First-principles data

HSE06 predicts that the (001) surface plane of PdSr₂ [#62] (4.8 Å thick film) has an electron work function of 2.3 eV. r²SCAN gives the (010) surface of Ag2SnTe3 [Fdd2] (6.8 Å film) (remark: doubtful) an electron work function of 5.1 eV. r2SCAN+rVV10+SOC gives the (112̄0) surface plane of Ga₂InRhSc₄ [#166] (7.1 Å thick film) an electron work function of 4.1 eV. PBEsol gives the (001) surface plane of La₄CaN₄ [#87] (5.3 Å thick film) an electron work function of 2.3 eV. r²SCAN gives the (100) surface plane of CoFe₃ [#129] (8.4 Å thick film) an electron work function of 3.8 eV. LDA gives the (001) surface plane of Ni₇Zr₂ [#12] (11.9 Å thick film) an electron work function of 5.1 eV. HSE06 gives the (100) surface plane of SnLaSe [#129] (12.5 Å thick film) an electron work function of 3.9 eV. BEEF-vdW gives the (10-10) surface of MgY3N [R-3c] (3.9 Å film) an electron work function of 3.0 eV. LDA gives the (101) surface plane of Ru₂MoTi₃ [#123] (11.6 Å thick film) an electron work function of 4.1 eV. HSEsol gives the (0001) surface plane of tricopper silicide [#194] (6.1 Å thick film) (remark: doubtful) an electron work function of 5.0 eV. HISS+SOC predicts that a (001) film of WMoIrAg (about 10 Å thick (on the ordered crystal's own axes), with Ta for the outermost Mo) has an electron work function of 3.6 eV. WC gives a (100) film of Au4Cu5Zn (about 13 Å thick (on the ordered crystal's own axes), with Pt for the outermost Au) an electron work function of 5.0 eV. Measurements on Co (fcc, Fm-3m) find a work function of 5 eV. PBEsol gives the (110) surface plane of fcc cobalt (6.1 Å thick film) an electron work function of 4.6 eV. r²SCAN gives a thin (101)-oriented layer of Ru₃TaGe₂ (about 11 Å thick, orientation given in the ordered crystal's axes, with nickel in place of the outermost ruthenium) an electron work function of 4.9 eV. PBEsol predicts that the (110) surface plane of IrTi₃O [#63] (5.7 Å thick film) (remark: doubtful: the cells may differ in a second way, such as a distortion that only some of them made, so their differences needn't come from the stated change) has an electron work function of 3.1 eV. r2SCAN+SOC gives the (110) surface plane of ZnRu₂V [#225] (6.3 Å thick film) an electron work function of 4.7 eV. OFR2 predicts that the (101̄0) surface plane of RhTiAs [#189] (22.3 Å thick film) has an electron work function of 3.9 eV. rev-vdW-DF2 gives the (100) surface plane of TaHfSi [#129] (7.6 Å thick film) an electron work function of 4.4 eV. r²SCAN gives the (10-10) surface of TiPdSi [P-62m] (9.2 Å film) an electron work function of 4.4 eV. HSEsol gives a (100) film of YTe2 (about 11 Å thick, with S for the outermost Te) an electron work function of 6.2 eV. optB88-vdW gives the (010) surface plane of RhLaSi₂ [#11] (8.2 Å thick film) an electron work function of 3.8 eV. r²SCAN gives the (0001) surface of Y3Co2 [P-3m1] (11.6 Å film) an electron work function of 2.5 eV. HSE06 gives the (100) surface plane of calcium copper oxychloride [#139] (7.6 Å thick film) an electron work function of 5.3 eV. PBEsol gives the (101̄0) surface plane of Au₂NiSc₃ [#164] (12.1 Å thick film) an electron work function of 3.4 eV.